[Al(C₅H₈NO₄)(OH)(H₂O)₄]⁺ dissolved in water, octahedral, singlet, ligand bound by 1 carboxyl O, protonated at amine N; ligand, in any protonation state: L-glutamate | ωB97M-V/SMD//B3LYP-D4 with no outer waters | intrinsic atomic orbital charge on Al 1.47 e | intrinsic atomic orbital charge on the L-glutamate ligand -0.35 e | mean intrinsic atomic orbital charge per water ligand 0.13 e | intrinsic atomic orbital charge on the hydroxide ligand -0.62 e | intrinsic atomic orbital charge on the most positive H 0.447 e
amorphous InGaZnO₄, O atom (bonded to 1 In, 1 Ga and 2 Zn; 2.47 Å from the defect) at an O vacancy (charge +2; the missing O was bonded to 3 In and 1 Zn; nearest metals In at 2.1 Å, Zn at 2.2 Å, In at 2.4 Å, In at 2.9 Å and Ga at 3.0 Å) | r2SCAN (remark: not checked against measurements; a learned potential made the glass; without the cell's charged background, about 0.2 eV higher per unit of positive charge; with the core hole its sign may differ) | initial-state O 1s binding-energy shift (relative to its element's mean in the defect-free film) 0.64 eV | initial-state O 1s binding-energy shift (relative to the same atom without the defect) 0.55 eV
zirconium disilicide (space group Cmcm), H hopping between interstitial positions | PBEsol on rescaled r2SCAN geometries (remark: not checked against measurements) | migration barrier for diffusion in three dimensions (without zero-point energy) 0.58 eV | migration barrier for diffusion in three dimensions (with zero-point energy from r2SCAN) 0.53 eV
α-cristobalite SiO₂(101) surface with 4.9 single silanol groups per nm², band of the symmetric Si-O stretch of O bonded to C and Si (mixed with the skeletal bend at Si bonded to C and three O; the higher in wavenumber of 2 such; one mode per cell) at the reacting site after the step O-H* + SiPh(OMe)3 → O-SiPh(OMe)2* + MeOH, cell area 1.6 nm² | r2SCAN+rVV10 (remark: not checked against measurements; the product may have lower forms) | infrared intensity (per cell, field normal to the surface) 33 km/mol
transition state of the gas-phase ligand metathesis of Rh(CH₂CHCH₂)₃ with AlI₃ yielding Rh(CH₂CHCH₂)₂I and Al(CH₂CHCH₂)I₂, reaction step 1 of 2 on the singlet potential energy surface | ωB97X-D3(BJ) | magnitude of the imaginary frequency 46 cm-1 | total Hirshfeld charge on the first reactant's atoms 0.42 e
reaction cyclo[C(CCH2)CCHCHCH]* → cyclo[C(C)CCHCHCH]* + CH2* on Ni/Si-terminated NiSi(111) | RPBE//rev-vdW-DF2 (remark: the barrier may be too low, as DFT didn't follow the whole path) | activation barrier from the adsorbed reactant 1.25 eV
O vacancy near the interface of SiO₂-on-Si(001) (structure model 2), 0.8 Å from interface 1 on the Si side | TASK (remark: one site in one model; shallow levels aren't counted) | stable charge across the gap of Si 0.00 e
gas-phase reaction SiMe3(NiPr2) → SiMe3 + NiPr2 | PBE0-D3(BJ) | Si-N distance to the leaving ligand in the reactant 1.735 Å | total Wiberg-Mayer bond order to the leaving ligand 0.86 | relaxed force constant of the bond that breaks 390 N/m | Bader charge on the leaving ligand in the reactant -0.78 e | electronic dissociation energy to unrelaxed fragments 397 kJ/mol
CH₂CHC(ads) on Mo(110) | rev-vdW-DF2 | net Bader charge on the adsorbate -1.23 e | work function change on adsorption (one adsorbate per 1.12 nm²) -0.25 eV | highest harmonic wavenumber of the adsorbate 3029 cm-1
an extra Mg atom in amorphous Ru50Ta50, relaxed from the largest voids, mean over sites | RPBE on r2SCAN geometries (remark: the same calculation in r2SCAN missed its lab check; a learned potential made the glass; other atoms move most in some hops; single hops understate the barrier to diffusion) | barrier of the easiest single hop 1.51 eV
adsorbed PH₃ on the hydroxylated (-111) surface of monoclinic HfO₂, with 2.3 terminal and 2.3 bridging OH groups per nm², coverage 0.76 × 10¹⁴ cm⁻², molecular state | r2SCAN+rVV10 | net Bader charge on the adsorbate 0.07 e | vacuum level shift on adsorption -0.34 eV
individual W atom on the (111) surface of Au | r2SCAN+rVV10 (remark: the adatom is metastable, as it's lower once it enters or rearranges the surface) | distance to the nearest Au atom (at its lowest site) 2.61 Å | height above the clean surface's outermost atom (at its lowest site) 1.86 Å | Bader charge (at its lowest site) 0.70 e | magnitude of its Hirshfeld spin moment (at its lowest site) 3.53 μB
gas-phase reaction ScBr3 + H2O → ScBr2(OH) + HBr | transition-state theory on ωB97M(2)//PBE0-D3(BJ) (remark: not checked against measurements; the saddle lies below the separated products; the reactants first form a complex; the barrier from the reactants' complex may be much higher) | log10 of the rate per molecule in s⁻¹ under 100 Pa of the co-reactant (200 °C) 4.8 | log10 of the rate per molecule in s⁻¹ under 100 Pa of the co-reactant (300 °C) 5.3 | log10 of the rate per molecule in s⁻¹ under 100 Pa of the co-reactant (400 °C) 5.6
indium arsenide (space group F-43m), substitutional As on the In site at the (111) intrinsic stacking fault, net charge 0 e | PBEsol on rescaled r2SCAN geometries (VASP) (remark: not checked against measurements) | segregation energy (on the site nearest the fault plane, negative if bound) -0.055 eV
N on O's site in amorphous In-Ga-Zn oxide (In:Ga:Zn = 1:3:2), at an O site originally bonded to Ga at 1.82 Å, Zn at 1.99 Å, Zn at 2.00 Å, Zn at 2.02 Å, Fermi level at the conduction band minimum, against ½N2 and ½O2 | DD-PBE0 (remark: a learned potential made the glass; not checked against measurements, and a related check on crystals missed; a single hole may be bound too weakly; one site in one model) | formation energy (charge 0) 5.12 eV
gas-phase reaction Si2Cl6 → SiCl2SiCl3 + Cl | r2SCAN+rVV10//PBE0-D3(BJ) (remark: not checked against measurements) | reaction enthalpy at 298 K 437.9 kJ/mol
gas-phase ligand exchange Pt(MeCp)(CH3)3 + AlCl3 → Pt(CH3)3Cl + Al(MeCp)Cl2 | ωB97M-V//ωB97X-D3(BJ) (remark: not checked against measurements) | reaction enthalpy at 298 K 98.9 kJ/mol | Gibbs energy of reaction at 100 °C and 1 bar 89.7 kJ/mol | Gibbs energy of reaction at 200 °C and 1 bar 87.5 kJ/mol | Gibbs energy of reaction at 300 °C and 1 bar 85.3 kJ/mol | Gibbs energy of reaction at 400 °C and 1 bar 83.1 kJ/mol
elementary step SiHI₂* + * → SiHI* + I* on Mo₃Si(110) with Si termination | rev-vdW-DF2 (remark: not checked against measurements) | reaction energy (each species adsorbed separately) -0.04 eV
Si(100)-p(2×2) (clean, buckled dimers), C atom (bonded to 3 H and Al) of intact adsorbed AlMeCl2, areal coverage of 0.85 per square nanometer | r2SCAN ΔSCF on r2SCAN+rVV10 geometries (remark: not checked against measurements; at best metastable, as a reacted form is lower) | core-level C 1s binding-energy shift (relative to C bonded to 3 H and Al in gaseous AlMeCl2) -1.29 eV | initial-state part of the C 1s shift (relative to C bonded to 3 H and Al in gaseous AlMeCl2) 0.21 eV | final-state (screening) part of the C 1s shift (relative to C bonded to 3 H and Al in gaseous AlMeCl2) -1.50 eV
stepped Ir(100) surface with a single Mo adatom at a close-packed step | transition-state theory on RPBE with r2SCAN+rVV10's prefactor (remark: the same calculation in r2SCAN+rVV10 missed its lab check on barriers) | rate per path of hopping on the terrace (25 °C) 1.3e-09 s⁻¹ | rate per path of hopping on the terrace (100 °C) 2.7e-05 s⁻¹ | rate per path of hopping on the terrace (250 °C) 2.2 s⁻¹ | rate per path of hopping on the terrace (400 °C) 1200 s⁻¹
IrAl (space group Pm-3m), randomly placed Ir vacancies, 11.8 per 100 lattice sites, or 24% of the Ir sites, atoms at rest, averaged over directions | LDA + Kubo-Greenwood on PBEsol geometries (remark: not checked against measurements; spin-orbit coupling, which is left out, would probably raise it) | residual resistivity 131 μΩ cm | residual resistivity per defect concentration 11 μΩ cm per % of sites
the gas-phase dissociative ionization e⁻ + AlCl3 → AlCl2 + Cl⁺ + 2 e⁻ | CCSD(T)//ωB97X-D3(BJ) (remark: not checked against measurements) | thermochemical threshold energy at 0 K 17.87 eV
polar orthorhombic (Pca21) ZrO2 with Ca on 3.12% of the cation sites and compensating vacancies on 1.56% of the O sites, (111) film at 0% biaxial strain, one quasi-random Zr31CaO63 cell | LDA (remark: not checked against measurements) | lattice constant a 5.214 Å | lattice constant b 5.023 Å | lattice constant c 5.050 Å
LaPd₂Al₂ (space group P4/nmm), relaxed using the r2SCAN functional | PBEsol + Boltzmann transport with a constant relaxation time (remark: the same calculation in r2SCAN missed its lab check on Hall coefficients for a constant mean free path; the mean Hall coefficient's sign depends on the scattering that is assumed; so anisotropic that a polycrystal's value can lie far from the mean) | ordinary weak-field Hall coefficient at 295 K (negative if electron-like) (field along a) 0.866 ×10⁻¹⁰ m³/C | ordinary weak-field Hall coefficient at 295 K (negative if electron-like) (field along c) 1.89 ×10⁻¹⁰ m³/C | ordinary weak-field Hall coefficient at 295 K (negative if electron-like) (averaged over directions) 1.21 ×10⁻¹⁰ m³/C
o-HfO₂ (Pca2₁, polar) with 1.56% of O sites vacant and uncompensated, epitaxial (001) film, +2% in-plane biaxial strain, Hf₃₂O₆₃ supercell, single domain, 1 = long axis, 3 = direction of P with fluorite as reference | PBEsol (remark: not checked against measurements) | piezoelectric constant d33,f of a clamped film (along its normal) -6.12 pm/V
gas-phase reaction Hf(NHtBu)(OMe)3 → Hf(OMe)3 + NHtBu | ωB97M(2)//PBE0-D3(BJ) (remark: not checked against measurements) | bond dissociation enthalpy at 298 K 411.5 kJ/mol
non-crystalline Si₃N₄ with surface concentrations [NH₂] = 4.3 nm⁻² and [NH] = 4.3 nm⁻², etch step (*N)2SiF2 + HF(g) + H2O(g) → (*N)SiF3 + *NH + H2O(g) (HF breaking the Si-N back bond, with H2O as the proton's relay; once the site has reacted with 1 HF), Si center, neighbors before reaction F (1.59 Å), F (1.61 Å), N (1.73 Å) and N (1.75 Å), scission of the 1.73 Å bond, 1.16 nm² cell | HSE06-D3(BJ)//r2SCAN+rVV10 with a CCSD(T) cluster correction (remark: r2SCAN+rVV10 missed its lab check on barriers; its edge-sharing tetrahedra may be unusually reactive; one patch of a glass that a learned potential made; one site of one small amorphous model; the surface is metastable, as it has a lower form) | activation barrier (from the adsorbed state) 1.48 eV | transition-state energy (relative to the separated reactants) 0.52 eV | reverse barrier (from the adsorbed products) 1.16 eV
Ir adatom on freestanding 1T-PtSe₂ (monolayer) with an isolated Pt vacancy | RPBE on r2SCAN+rVV10 geometries (remark: the same calculation in r2SCAN+rVV10 missed its lab check; the highest hop lies on one face, not in the crossing) | energy relative to the free atom (at the transition state for passing through) -4.86 eV | energy relative to an adatom on the pristine sheet (at the transition state for passing through) -1.70 eV
one Hf atom on free-standing pristine monolayer GaS, where it lands | r2SCAN+rVV10 | Bader charge of Hf 0.82 e | Hirshfeld moment of Hf 2.54 μB | net spin moment 4 μB | shortest Hf-S distance 2.66 Å
Si + V system (two neutral atoms in free space), lowest-lying state found, measured from the free-atom dissociation limit | scalar-relativistic LDA (remark: not checked against measurements) | interaction energy (1.6 Å apart) 1.126 eV | interaction energy (1.8 Å apart) -1.780 eV | interaction energy (2 Å apart) -2.753 eV
As in place of one Ti atom 0.2 Å below the TiN(100) surface, As moves off-site on relaxation | r2SCAN+rVV10 on rescaled rev-vdW-DF2 geometries (remark: the same calculation in rev-vdW-DF2 missed its lab check on pure metals; run without spin, though it may be magnetic) | substitution energy (As taken from gaseous AsH3 minus 3/2 H2, Ti returned to solid Ti) 3.65 eV | segregation energy (from the like site 4.2 Å deep, negative if this site is favored) -3.02 eV
bond cleavage in isolated SnF₃(NH₂)⁻ giving SnF₃ + NH₂⁻ | ωB97M-V//ωB97X-D3(BJ) (remark: not checked against measurements) | dissociation energy at 0 K 4.19 eV